DFT results

Bi2TeS2 (11-20) in R3m, No. 160 by r²SCAN+rVV10 => surface energy 0.55 J/m²
Tm3S4 (100) in I4/mmm, No. 139 by r²SCAN+rVV10 => surface energy 0.76 J/m²
Al2O (010) in Fmmm, No. 69 by r²SCAN+rVV10 (remark: perhaps lowered by a distortion) => surface energy 0.57 J/m²
BeSi2CN2 (116) in I-4m2, No. 119 by r²SCAN+rVV10 => surface energy 3.03 J/m²
AgCrS2 (10-14) in R3m, No. 160 by r2SCAN => surface energy 0.58 J/m²
PaCoGe in F-43m, (100) surface, no spin by r2SCAN (remark: may be polar) => surface energy 1.56 J/m²
Sc2MoC2N in P63/mmc, (20-23) surface by r2SCAN => surface energy 2.09 J/m²
ZnBeTe2 (120) in Pna2_1, No. 33 by r2SCAN => surface energy 0.33 J/m²
Pd2AgZn (210) in I4/mmm, No. 139 by r2SCAN => surface energy 1.42 J/m²
CoZnInGa (212) in P4_2nm, No. 102, spin polarization neglected by r2SCAN => surface energy 1.19 J/m²
PbGdFeTiO6 in P21, (110) surface by r2SCAN => surface energy 1.01 J/m²
NaLiBeF4 in Pnma, (001) surface by r2SCAN => surface energy 0.58 J/m²
Li3SrN3 (011) in P1, No. 1 by r2SCAN (remark: may be polar) => surface energy 0.70 J/m²
CuBe2AlTe4 (110) in I-4, No. 82 by r²SCAN+rVV10 => surface energy 0.63 J/m²
YTe3 (001) in P2_1/m, No. 11 by r²SCAN+rVV10 => surface energy 0.17 J/m²
Zr3NiAl2N (100) in Fd-3m, No. 227, spin polarization neglected by r2SCAN => surface energy 2.28 J/m²
TlAcO3 (101) in P2_1/m, No. 11 by r2SCAN => surface energy 0.56 J/m²
rock-salt InP (110) in Fm-3m, No. 225 by r2SCAN => surface energy 0.62 J/m²; vs expt.: InP (F-43m): surface energy 0.86 J/m² ((110) face, fracture surface energy)
Cs6ZnTl6Ge6 (10-11) in R-3, No. 148 by PBEsol => surface energy 0.13 J/m²
HfTaAs2 in P-6m2, (20-21) surface by r²SCAN+rVV10 => surface energy 1.63 J/m²
InGa3Se4 in Pnma, (201) surface by r²SCAN+rVV10 => surface energy 0.54 J/m²
ZnSnAs2 in P-42c, (100) surface by r²SCAN+rVV10 => surface energy 0.91 J/m²
Zn3BeSe4 (100) in P-43m, No. 215 by r²SCAN+rVV10 => surface energy 0.80 J/m²
BaLa2GeTe2 (01-11) in P-3m1, No. 164 by r2SCAN => surface energy 0.60 J/m²